Computed values

Ba2SrO3 [Fddd] by r²SCAN => theoretical minimum direct band gap 2.70 eV
KSrP [Pnma] by HSE => theoretical minimum direct band gap 2.28 eV, theoretical fundamental gap including spin–orbit effects 2.28 eV
ordered MnIn0.5Ga0.5O3 [R3] by HSE => theoretical minimum direct band gap 1.84 eV
D-type dithulium trisulfide by r²SCAN (remark: 4f levels left out) => theoretical minimum direct band gap 1.81 eV
ordered K0.5Li0.5CaCl3 [R3] by HSE => theoretical minimum direct band gap 7.02 eV, theoretical fundamental gap including spin–orbit effects 7.00 eV
K3Ce(PO4)2 [P2_1/m] by HSE => theoretical minimum direct band gap 4.86 eV
AgRhMo2O8 [P-3m1] by HSE => theoretical minimum direct band gap 3.42 eV, theoretical fundamental gap including spin–orbit effects 3.27 eV
Cs2LaGdS4 [P-3m1] by HSE => theoretical minimum direct band gap 3.19 eV
Rb2TeCl2F4 [I4/mmm] by HSE => theoretical minimum direct band gap 3.93 eV, theoretical fundamental gap including spin–orbit effects 3.81 eV, theoretical smallest same-k valence-to-conduction gap with SOC 3.81 eV
TlPaVO5 [C2/c] by HSE => theoretical minimum direct band gap 2.29 eV, theoretical fundamental gap including spin–orbit effects 2.21 eV
Sn2TeAt2 [R-3m] by HSE => theoretical minimum direct band gap 0.87 eV, theoretical fundamental gap including spin–orbit effects 0.49 eV, theoretical smallest same-k valence-to-conduction gap with SOC 0.49 eV
C15H20O4S [P-1] by HSE => theoretical minimum direct band gap 4.81 eV, theoretical fundamental gap including spin–orbit effects 4.73 eV
Na2LiNpCl8 [P2/m] by HSE => theoretical minimum direct band gap 1.44 eV
Ba2AgP [R-3m] by HSE => theoretical minimum direct band gap 1.26 eV, theoretical fundamental gap including spin–orbit effects 1.12 eV
AgPd2S3 [P-3m1] by HSE => theoretical minimum direct band gap 0.78 eV, theoretical fundamental gap including spin–orbit effects 0.53 eV, theoretical smallest same-k valence-to-conduction gap with SOC 0.78 eV
Ca2AgSbSe4 [P2/m] by HSE => theoretical minimum direct band gap 1.40 eV, theoretical fundamental gap including spin–orbit effects 1.24 eV, theoretical smallest same-k valence-to-conduction gap with SOC 1.26 eV
Tl2CaPbI6 [R3] by r²SCAN+rVV10 => theoretical minimum direct band gap 3.33 eV, theoretical fundamental gap including spin–orbit effects 2.45 eV
Ca3Th2ZrP6 [C2/m] by HSE => theoretical minimum direct band gap 1.08 eV, theoretical fundamental gap including spin–orbit effects 0.39 eV, theoretical smallest same-k valence-to-conduction gap with SOC 0.97 eV
ordered Rb0.75K0.25O2 [I-42m] by HSE => theoretical minimum direct band gap 2.56 eV
KSb2O4(PO4) [C2/c] by HSE => theoretical minimum direct band gap 4.49 eV, theoretical fundamental gap including spin–orbit effects 4.42 eV, theoretical smallest same-k valence-to-conduction gap with SOC 4.49 eV
C11H17FN8O3 [P-1] by HSE => theoretical minimum direct band gap 3.97 eV, theoretical fundamental gap including spin–orbit effects 3.93 eV
K3NaSn3Se8 [P4/nbm] by HSE => theoretical minimum direct band gap 2.40 eV, theoretical fundamental gap including spin–orbit effects 2.29 eV, theoretical smallest same-k valence-to-conduction gap with SOC 2.29 eV [measured: K3NaSn3Se8 (tetragonal): band gap = 2.2 eV]
RbLiZnPo2 [I-4m2] by HSE => theoretical minimum direct band gap 1.44 eV, theoretical fundamental gap including spin–orbit effects 0.66 eV, theoretical smallest same-k valence-to-conduction gap with SOC 0.66 eV
C21H12OS2 [P2/c] by HSE => theoretical minimum direct band gap 1.52 eV, theoretical fundamental gap including spin–orbit effects 1.45 eV